DFT results

DFT-PBE run on NaCl-type CdSe, (001) facet, d_slab = 17.2 Å (remark: doubtful) finished: density of states within about 0.2 eV of the Fermi energy = 0.188 states/eV per atom
PW91 run on SnAg₃ (space group Pmmn), (100) facet, d_slab = 4.8 Å finished: surface energy σ = 0.7 J m⁻²
DFT-PBEsol run on Ge₂Si₃C₃Sn₂ (space group P3m1), neutral Si antisite on the Ge site (Si_Ge) (3-fold site), calculated in a cell of 30 atoms finished: density of states within about 0.4 eV of the Fermi energy = 0.092 states/eV per atom
DFT-PBEsol run on CsCl-type AlIr finished: average band velocity magnitude at E_F = 3.947 10⁵ m/s
DFT-PBEsol run on BAlAsSb (space group P3m1), (112̄0) facet, d_slab = 5.6 Å finished: ionization potential = 4.2 eV
DFT-PBE run on GaInAsSb (space group Pmm2), Si on the Ga site (Si_Ga), substituted fraction x = 1/8 finished: substitution energy E_sub = 1.0 eV
DFT-PBE run on PdPtSi₂ (space group Pmn2₁) finished: lattice constant a = 3.562 Å, lattice parameter b = 5.627 Å, lattice parameter c = 6.072 Å, theoretical density = 9.761 g/cc, mean NN distance = 2.445 Å, shortest interatomic distance d_min = 2.435 Å
DFT-PBE run on CoMg₂O₄ (space group Fd3̄m), Na on the Mg site (Na_Mg), substituted fraction x = 1/8 finished: lattice constant a = 8.452 Å, average distance from the dopant site to its 6 nearest neighbors = 2.248 Å, lattice volume change on a per-atom basis = 1.618 %